Computed values

formula; space group; system; theory; result
spinel cobalt ferrite; Fd-3m, cubic; -; PBEsol; "DOS near EF (about ±0.4 eV) 0.876 states/eV per atom; near-EF spin polarization -17.54 %; largest on-site spin moment 2.915 μB"
ZrSiC2; P6_3mc, hexagonal; -; GLLB-SC; mh* (harmonic average over directions) 0.782 m_e
Nb2Cd3Sb4; P-43m, cubic; -; LDA; DOS near EF (about ±0.2 eV) 0.787 states/eV per atom
BaSrMgO3; Imm2, orthorhombic; -; PBEsol; E_form -2.53 eV per atom
PbGe; I-4m2, tetragonal; same cell size and shape as SnGe; PBE; "DOS near EF (about ±0.2 eV) 0.436 states/eV per atom; average vF 12.66 10⁵ m/s"
GeZrO4; Cmmm, orthorhombic; -; PBE; conduction-band effective mass 0.36 m_e
Mn5SbO12; C2/m; +3.6% biaxial strain in the (001) plane; PBE+D3(BJ); "unit cell dimension a 5.281 Å; b 9.148 Å; cell length c 8.947 Å; volumetric mass density 4.611 g/cm^3; ⟨dNN⟩ 1.972 Å; shortest O–X distance (X in the first shell) 1.961 Å"
InSc3O6; R3, rhombohedral; biaxial ε∥ = +1%, (0001) plane; PBE; "energy difference ΔE with respect to the unstrained lattice 2.350 meV/atom; average of the two in-plane principal stresses (tension taken as positive) 3.273 GPa"